First-principles data

antiperovskite IrMn$_3$N | r2SCAN | ħω_p: 3.25 eV | root-mean-square Fermi velocity: 3.93 ×10⁵ m/s | ρλ: 20.8 ×10⁻¹⁶ Ω m²
Cu$_4$Y$_3$Ge$_4$ in Immm | r2SCAN | ħω_p: 3.17 eV | root-mean-square Fermi velocity: 5.96 ×10⁵ m/s | ρλ: 30.9 ×10⁻¹⁶ Ω m² | ω$_p$,min: 2.52 eV | Drude plasma energy (maximum over directions): 3.91 eV | ρ × λ (best axis): 22.0 ×10⁻¹⁶ Ω m²
PtLaSi in I4$_1$md | r2SCAN | ħω_p: 3.03 eV | root-mean-square Fermi velocity: 3.47 ×10⁵ m/s | ρλ: 21.1 ×10⁻¹⁶ Ω m² | ω$_p$,min: 2.64 eV | Drude plasma energy (maximum over directions): 3.21 eV | ρ × λ (best axis): 18.8 ×10⁻¹⁶ Ω m²
Mg4Ru5P2 in Pbam | r2SCAN | ħω_p: 3.63 eV | root-mean-square Fermi velocity: 3.94 ×10⁵ m/s | ρλ: 16.2 ×10⁻¹⁶ Ω m² | ω$_p$,min: 2.26 eV | Drude plasma energy (maximum over directions): 4.56 eV | ρ × λ (best axis): 10.5 ×10⁻¹⁶ Ω m²
Fe3Rh2Pt in P4/mmm | r2SCAN | ħω_p: 3.83 eV | root-mean-square Fermi velocity: 3.87 ×10⁵ m/s | ρλ: 13.7 ×10⁻¹⁶ Ω m² | ω$_p$,min: 2.96 eV | Drude plasma energy (maximum over directions): 5.14 eV | ρ × λ (best axis): 7.26 ×10⁻¹⁶ Ω m²
CuPdNb in P$\bar{6}$m2 | r2SCAN | ħω_p: 5.89 eV | root-mean-square Fermi velocity: 4.99 ×10⁵ m/s | ρλ: 7.65 ×10⁻¹⁶ Ω m² | ω$_p$,min: 5.68 eV | Drude plasma energy (maximum over directions): 6.29 eV | ρ × λ (best axis): 6.67 ×10⁻¹⁶ Ω m²
CuYSi in P6$_3$/mmc | r2SCAN | ħω_p: 2.85 eV | root-mean-square Fermi velocity: 3.62 ×10⁵ m/s | ρλ: 27.0 ×10⁻¹⁶ Ω m² | ω$_p$,min: 2.12 eV | Drude plasma energy (maximum over directions): 3.16 eV | ρ × λ (best axis): 24.6 ×10⁻¹⁶ Ω m²
Ti4Sb2AsP in P-3m1 | r2SCAN | ħω_p: 2.01 eV | root-mean-square Fermi velocity: 2.74 ×10⁵ m/s | ρλ: 37.0 ×10⁻¹⁶ Ω m² | ω$_p$,min: 1.58 eV | Drude plasma energy (maximum over directions): 2.19 eV | ρ × λ (best axis): 31.7 ×10⁻¹⁶ Ω m²
Ca3LaPd8 in R3m | r2SCAN | ħω_p: 2.98 eV | root-mean-square Fermi velocity: 3.19 ×10⁵ m/s | ρλ: 19.8 ×10⁻¹⁶ Ω m² | ω$_p$,min: 2.81 eV | Drude plasma energy (maximum over directions): 3.06 eV | ρ × λ (best axis): 19.1 ×10⁻¹⁶ Ω m²
YbAuIn2 in Cmcm | r2SCAN | ħω_p: 3.35 eV | root-mean-square Fermi velocity: 4.72 ×10⁵ m/s | ρλ: 22.1 ×10⁻¹⁶ Ω m² | ω$_p$,min: 2.87 eV | Drude plasma energy (maximum over directions): 4.08 eV | ρ × λ (best axis): 15.4 ×10⁻¹⁶ Ω m²
V3W2Mo3 in Immm | r2SCAN | ħω_p: 6.19 eV | root-mean-square Fermi velocity: 6.81 ×10⁵ m/s | ρλ: 9.34 ×10⁻¹⁶ Ω m² | ω$_p$,min: 5.17 eV | Drude plasma energy (maximum over directions): 6.80 eV | ρ × λ (best axis): 8.12 ×10⁻¹⁶ Ω m²
FeV$_2$B$_2$ in Immm | r2SCAN | ħω_p: 3.96 eV | root-mean-square Fermi velocity: 3.64 ×10⁵ m/s | ρλ: 11.9 ×10⁻¹⁶ Ω m² | ω$_p$,min: 3.79 eV | Drude plasma energy (maximum over directions): 4.17 eV | ρ × λ (best axis): 10.8 ×10⁻¹⁶ Ω m²
AlMo$_{14}$W in P4/mmm | r2SCAN | ħω_p: 4.35 eV | root-mean-square Fermi velocity: 4.93 ×10⁵ m/s | ρλ: 14.0 ×10⁻¹⁶ Ω m² | ω$_p$,min: 4.34 eV | Drude plasma energy (maximum over directions): 4.37 eV | ρ × λ (best axis): 13.9 ×10⁻¹⁶ Ω m²
LaCu2In in Fm-3m | r2SCAN | ħω_p: 4.13 eV | root-mean-square Fermi velocity: 6.11 ×10⁵ m/s | ρλ: 18.3 ×10⁻¹⁶ Ω m²
Sr2CuZn4Ga3 in P-4m2 | r2SCAN | ħω_p: 4.94 eV | root-mean-square Fermi velocity: 6.78 ×10⁵ m/s | ρλ: 15.2 ×10⁻¹⁶ Ω m² | ω$_p$,min: 4.16 eV | Drude plasma energy (maximum over directions): 5.28 eV | ρ × λ (best axis): 13.2 ×10⁻¹⁶ Ω m²
RhRuVGe in I$\bar{4}$m2 | r2SCAN | ħω_p: 3.51 eV | root-mean-square Fermi velocity: 3.38 ×10⁵ m/s | ρλ: 15.4 ×10⁻¹⁶ Ω m² | ω$_p$,min: 2.22 eV | Drude plasma energy (maximum over directions): 5.20 eV | ρ × λ (best axis): 7.81 ×10⁻¹⁶ Ω m²
Mn2Ir in Pnma | r2SCAN | ħω_p: 2.99 eV | root-mean-square Fermi velocity: 3.26 ×10⁵ m/s | ρλ: 18.8 ×10⁻¹⁶ Ω m² | ω$_p$,min: 2.30 eV | Drude plasma energy (maximum over directions): 3.81 eV | ρ × λ (best axis): 12.1 ×10⁻¹⁶ Ω m²
PaCs$_2$Te$_3$O$_{12}$ in R$\bar{3}$m | r2SCAN | ħω_p: 1.99 eV | root-mean-square Fermi velocity: 5.45 ×10⁵ m/s | ρλ: 67.3 ×10⁻¹⁶ Ω m² | ω$_p$,min: 0.37 eV | Drude plasma energy (maximum over directions): 2.42 eV | ρ × λ (best axis): 45.4 ×10⁻¹⁶ Ω m²
W10O29 in P2/m | r²SCAN+U | ħω_p: 2.04 eV | root-mean-square Fermi velocity: 4.98 ×10⁵ m/s | ρλ: 62.9 ×10⁻¹⁶ Ω m² | ω$_p$,min: 0.22 eV | Drude plasma energy (maximum over directions): 2.80 eV | ρ × λ (best axis): 33.9 ×10⁻¹⁶ Ω m²
Ba2IrPdGe in P4/nmm | r2SCAN | ħω_p: 2.16 eV | root-mean-square Fermi velocity: 4.15 ×10⁵ m/s | ρλ: 45.2 ×10⁻¹⁶ Ω m² | ω$_p$,min: 1.34 eV | Drude plasma energy (maximum over directions): 2.47 eV | ρ × λ (best axis): 34.5 ×10⁻¹⁶ Ω m²
IrMgSc$_2$ in P4/mmm | r2SCAN | ħω_p: 3.83 eV | root-mean-square Fermi velocity: 4.16 ×10⁵ m/s | ρλ: 14.7 ×10⁻¹⁶ Ω m² | ω$_p$,min: 2.76 eV | Drude plasma energy (maximum over directions): 4.27 eV | ρ × λ (best axis): 12.5 ×10⁻¹⁶ Ω m²
Cu$_3$Ca$_2$Si in R$\bar{3}$m | r2SCAN | ħω_p: 4.94 eV | root-mean-square Fermi velocity: 6.19 ×10⁵ m/s | ρλ: 13.4 ×10⁻¹⁶ Ω m² | ω$_p$,min: 4.39 eV | Drude plasma energy (maximum over directions): 5.88 eV | ρ × λ (best axis): 9.93 ×10⁻¹⁶ Ω m²
Fe2Ni2Ga in R-3m | r2SCAN | ħω_p: 5.93 eV | root-mean-square Fermi velocity: 4.21 ×10⁵ m/s | ρλ: 8.62 ×10⁻¹⁶ Ω m² | ω$_p$,min: 5.60 eV | Drude plasma energy (maximum over directions): 6.09 eV | ρ × λ (best axis): 8.56 ×10⁻¹⁶ Ω m²
V$_3$NbSe$_2$S$_6$ in Pmm2 | r²SCAN+rVV10 | ħω_p: 0.45 eV | root-mean-square Fermi velocity: 1.18 ×10⁵ m/s | ρλ: 327 ×10⁻¹⁶ Ω m² | ω$_p$,min: 0.44 eV | Drude plasma energy (maximum over directions): 0.45 eV | ρ × λ (best axis): 289 ×10⁻¹⁶ Ω m²